Simulation summary

With PBEsol, we obtain for ScZnInC2 (#115) an electron effective mass of 0.22 m_e.
With vdW-DF2, we obtain for Zn3P2O8 (#15) an electron effective mass of 0.43 m_e.